Simulation summary

PET-OMAD-S (machine-learned potential) run on orthorhombic Au6 Mg1 Pd1 (space group Fmmm), (1 1 0)-oriented surface, 9.3 Å film finished: surface energy per unit area = 1.03 J/m²